Calculations on NaMgBO₃ in C2/c with LDA (remark: doubtful) yield a direction-averaged hole mass m_h (harmonic mean) of 1.595 m_e.
Calculations on B4N3As in P-6m2 (on the lattice of B4N3P) with WC yield a direction-averaged hole mass m_h (harmonic mean) of 0.423 m_e.
Calculations on ordered HTa₀.₅Nb₀.₅O₃ in C2/c with PW91 yield a direction-averaged hole mass m_h (harmonic mean) of 1.855 m_e.
With PBEsol, we obtain for lithium metaborate in P2₁/c (-2.25% uniaxial strain along [001]) (remark: doubtful) a direction-averaged hole mass m_h (harmonic mean) of 2.133 m_e.
With PBEsol+D3, we obtain for bütschliite K₂CaC₂O₆ a direction-averaged hole mass m_h (harmonic mean) of 2.215 m_e.
Calculations on potassium thallium iodide (KTlI₂) in P-3m1 with PBE yield a direction-averaged hole mass m_h (harmonic mean) of 1.227 m_e, a Hill shear modulus of 5.39 GPa, a Young's modulus (Voigt–Reuss–Hill average) of 14.12 GPa, an elastic modulus C11 of 16.81 GPa and an elastic modulus C12 of 9.70 GPa.
With rSCAN, we obtain for lithium tantalum oxide (Li₅TaO₅) in C2/m (+1.6% uniaxial strain along [100]) (remark: doubtful) a direction-averaged hole mass m_h (harmonic mean) of 1.836 m_e.
Calculations on beta-NaFeO2-type magnesium silicon nitride (+3% biaxial strain in the (010) plane, other dimensions held) with LDA yield a direction-averaged hole mass m_h (harmonic mean) of 1.357 m_e, a strain energy of 22.78 meV per atom and a mean in-plane stress (negative in compression) of 11.02 GPa.
With PBEsol, we obtain for InBN₂ in P3m1 a direction-averaged hole mass m_h (harmonic mean) of 0.383 m_e.
When TiO2 (anatase, I41/amd) is measured, the hole mass is 0.8 m_e. Calculations on titanium dioxide(B) in C2/m with PBE yield a direction-averaged hole mass m_h (harmonic mean) of 3.728 m_e.
Calculations on MgZn3HfO6 in R3m with PBE yield a direction-averaged hole mass m_h (harmonic mean) of 2.415 m_e.
Calculations on Al₄Ga₂PNAs₄ in C222 with PBE yield a direction-averaged hole mass m_h (harmonic mean) of 0.147 m_e.